Calculations on migration of the Be interstitial in trigonal divanadium nitride (V2N) [P-31m] with DFT (r2SCAN) yield a beryllium Bader net charge in the minimum-energy state of 0.38 e, a Be magnetic moment in the lowest-energy configuration of 0 μ_B, a ΔV_rel (ground state) of 7.4 Å^3, a shortest Be-V distance in the lowest-energy state of 2.09 Å and a shortest Be-N distance in the lowest-energy state of 2.29 Å. Calculations on a C atom (bonded to H, O and C, and to O of the surface) of intact adsorbed benzaldehyde on hydroxylated monoclinic ZrO2(-111), with 4.5 bridging OH per nm² (coverage 0.75 per nm²) with r2SCAN on r2SCAN+rVV10 geometries (remark: a bond of the surface opens) yield a Bader effective charge of carbon in the ground state of 1.09 e, a net Bader charge of the core-ionized carbon atom, core-hole charge included of -0.01 e and an increase in the adsorbate's Bader electron population with the core hole (an overestimate of the charge transfer) of 0.54. With PBEsol on HSE06 geometries, we obtain for W on Al's site in wurtzite AlN [P63mc] (charge +1, spin 1, about C3v symmetry, nucleus: Al with 4 N at 1.89 to 1.91 Å, 3.26 Å from the atom with the most spin, mean of 3 alike) (remark: the sign means little, as η is near 1) a ²⁷Al CQ of -1.69 MHz. Calculations on an In atom (bonded to 5 O; to 6 O without the defect; 2.36 Å from the defect) at an O vacancy (charge +2; the missing O was bonded to 4 In; nearest metals In at 2.2 Å, In at 2.4 Å, In at 2.7 Å, In at 2.7 Å and In at 3.3 Å) in amorphous InGaO_x (In/Ga = 3/1) with DFT (r2SCAN) (remark: such values missed their lab check, which had only other elements; a learned potential made the glass; includes a lasting rearrangement of the glass) yield a ¹¹⁵In NQCC (C_Q) of 286 MHz and an asymmetry parameter η of the electric field gradient tensor of 0.35. Calculations on an ordered monolayer of the phosphonic acid C4H11O3P (R-PO(OH)2 → RPO3H* + H*, R = butyl, H* on a surface anion) on bare tetragonal SrTiO3(001), SrO-ended (4.95 molecules per square nanometre, with 3 in the computational cell) with r2SCAN+rVV10 on rev-vdW-DF2 geometries (remark: not checked against measurements) yield a monolayer formation energy per molecule from the uncoated substrate and the vapor (negative values favorable) of -3.17 eV. Calculations on a C atom (bonded to 3 H and C; 1.6 Å above the adsorbate-free surface's top heavy atom) of intact adsorbed AlEt3 on β-Si3N4(0001) carrying 6.0 F nm⁻² and 6.0 NH nm⁻² (coverage 0.67 × 10¹⁴ cm⁻²) with PBEsol ΔSCF on r2SCAN+rVV10 geometries (remark: its lab check passed, but had no case like this; at best metastable, as a reacted form is lower) yield a BE(C 1s) relative to E_vac of the surface prior to adsorption (single-line experimental calibration) of 289.37 eV. Calculations on one Sn atom in Ru(10-11) (substitutional site, top surface layer) with RPBE on rescaled rev-vdW-DF2 geometries (remark: the same calculation in rev-vdW-DF2 missed its lab check on pure metals) yield a formation energy of substitutional Sn on the Ru site (relative to bulk solid α-Sn and Ru) of -1.68 eV and an impurity segregation energy, E(this site) − E(same site type 4.4 Å deep) of -2.48 eV. Calculations on a Zn atom (bonded to 5 O; 3.78 Å from the defect) at an O vacancy (charge 0; the missing O was bonded to 1 In and 2 Ga; nearest metals Ga at 1.6 Å, In at 1.7 Å, Ga at 2.2 Å, Zn at 2.9 Å and In at 3.1 Å) in a-InGaZnO (In:Ga:Zn = 2:3:1) with DFT (r2SCAN) (remark: such values missed their lab check; a learned potential made the glass) yield a ⁶⁷Zn quadrupole coupling C_Q (eQV_zz/h) of 32.1 MHz and an asymmetry parameter η of the electric field gradient tensor of 0.17. Calculations on an O atom (in CO; bonded to C, and to W of the surface) of the adsorbed product of the step Ni(CO)4 → Ni(CO)3* + CO* on clean W(110) surface (coverage 0.88 × 10¹⁴ cm⁻²) with PBEsol ΔSCF on r2SCAN+rVV10 geometries (remark: not checked against measurements; the product may have lower forms) yield a ΔBE(O 1s) vs. O bonded to C in Ni(CO)4(g) (adsorbate-free surface work function Φ added) of -4.23 eV. Calculations on a Pb substitutional on Mg in periclase (magnesium oxide) (1×10²⁰ cm⁻³ of defects in the +2 charge state, neglecting phonon-carrier scattering) with HSE06 (partly with r2SCAN force constants) + T-matrix and Boltzmann transport (remark: the same calculation in r2SCAN missed its lab check on dopants that give free carriers; the defect's scattering is probably a little low) yield a lattice thermal conductivity κL at 200 K of 45.4 W m-1 K-1, a lattice thermal conductivity κL at 400 K of 27.5 W m-1 K-1 and a lattice thermal conductivity κL at 600 K of 19.0 W m-1 K-1. Calculations on the recoil ejection of HfCl from the surface of hydroxylated monoclinic HfO2(-111), with 2.3 terminal OH and 2.3 bridging OH per nm², then modified (OH replaced by Cl: 3.1 per nm²) (kick along the outward normal to the group HfCl as a whole with ligands that it shared with its neighbours, which has 6 Hf-O, 1 Hf-Cl and 1 Cl-Hf bonds to the surface and whose Hf lies 2.51 Å below the highest atom, 1.31 nm² cell at 0 K, one trajectory after a recoil of 24.47 eV, the departing fragment being the kicked atoms with any ligands that hung on them, less any that have broken away) with r2SCAN molecular dynamics yield a sphere-integrated spin magnetization of the escaping fragment at 95.8 fs of 0.00 μ_B, a sphere-integrated spin magnetization of the escaping fragment at 115.3 fs of 0.00 μ_B, a sphere-integrated spin magnetization of the escaping fragment at 137.8 fs of 0.00 μ_B, a sphere-integrated spin magnetization of the escaping fragment at 161.8 fs of 0.00 μ_B, a sphere-integrated spin magnetization of the escaping fragment at 187.3 fs of 0.04 μ_B and a sphere-integrated spin magnetization of the escaping fragment at 214.3 fs of 0.10 μ_B. Calculations on an anatase TiO2 supercell of 16 formula units with 1 Be and 1 W substituting for Ti (most favorable arrangement found, P1 symmetry, no external stress) with r2SCAN+rVV10 (remark: not checked against measurements) yield a calculated energy band gap of 2.48 eV. With transition-state theory on RPBE//r2SCAN+rVV10, we obtain for the reaction AsH3(g) + Cl* → AsH2* + HCl(g) (exchange with a surface group; the molecule's H atom bonds to the surface group's Cl atom, and the rest of the molecule stays on the surface) at a surface Ga atom on otherwise clean GaP(110) (with H bonded to a neighboring P, cell area 1.25 nm²) (remark: not checked against measurements; the barrier may be largely the molecule's release from another site; the products lie above the transition state) a log_10 r for barrier crossing from the gas phase (r in s⁻¹ per unoccupied site, p = 1 Torr, T = 400 °C) of -4.7, a log_10 r for barrier crossing from the gas phase (r in s⁻¹ per unoccupied site, p = 1 Torr, T = 550 °C) of -3.3, a log_10 r for barrier crossing from the gas phase (r in s⁻¹ per unoccupied site, p = 1 Torr, T = 700 °C) of -2.3 and a common logarithm of the rate coefficient in s⁻¹ for reaction from the adsorbed state at T = 400 °C of 4.7. Calculations on the Mg–B complex (Mg_Ga–B_Ga) in ZB gallium arsenide (charge -1, Cs symmetry, atom: the defect's Mg, with 4 As as neighbours) with DFT (r2SCAN) yield an Einstein frequency along the stiffest axis (all other atoms fixed) of 295 cm^-1, a middle principal Einstein frequency of the atom with the rest of the lattice held fixed of 294 cm^-1 and a single-atom vibrational frequency in the softest direction with all other atoms frozen of 283 cm^-1. Calculations on surface decomposition of CH3CHCH2* to CH2CHCH2* + H* on the Al termination of Ni2Al3(10-11) with r2SCAN+rVV10//rev-vdW-DF2 (remark: the same calculation in rev-vdW-DF2 missed its lab check) yield a reaction barrier measured from the adsorbed reactant of 1.07 eV and an apparent activation barrier, referenced to the gas-phase reactant of -0.59 eV. Calculations on O2 adsorbed on bare 4H-SiC(11-20) (coverage 0.93 per nm², intact) with RPBE-D3//r2SCAN+rVV10 (remark: the same calculation in r2SCAN+rVV10 missed its lab check) yield an adsorbate binding energy Eb (more negative = stronger binding) of -2.39 eV.